## MnAu2 (space group I4/mmm), +3% biaxial strain in the (001) plane, other dimensions held
revPBE results
magnetization M: 1.37 μB/atom
experimental value: unstrained MnAu2 (tetragonal, I4/mmm): saturation moment per atom = 1.13 μB (in a saturating field, field-induced ferromagnetic state, fields up to 300 kOe, pulsed-field magnetization)